DFT results

Task: estimate the GGA-PBEsol result for the jump of one solute Ag atom into a neighboring Al vacancy in cubic Al in Fm-3m, No. 225 (2.83 Å hop along (0, 0.5, 0.5) in fractional coordinates) (remark: not checked against measurements).
Answer: energy barrier 0.48 eV

Task: estimate the GGA-PBEsol result for the jump of one solute Co atom into a neighboring Ta vacancy in cubic Ta in Im-3m, No. 229 (2.86 Å hop along (0.5, 0.5, 0.5) in fractional coordinates) (remark: not checked against measurements).
Answer: energy barrier 1.09 eV

Q: What does GGA-PBEsol give for the jump of one solute Sb atom into a neighboring Ru vacancy in hexagonal Ru in P6_3/mmc, No. 194 (2.7 Å hop along (1, 1, 0) in fractional coordinates) (remark: not checked against measurements)?
A: The energy barrier is 0.92 eV.

Q: What does r²SCAN give for the jump of one solute Ga atom into a neighboring Nb vacancy in cubic Nb in Im-3m, No. 229 (2.86 Å hop along (0.5, 0.5, 0.5) in fractional coordinates) (remark: not checked against measurements)?
A: The energy barrier is 0.79 eV.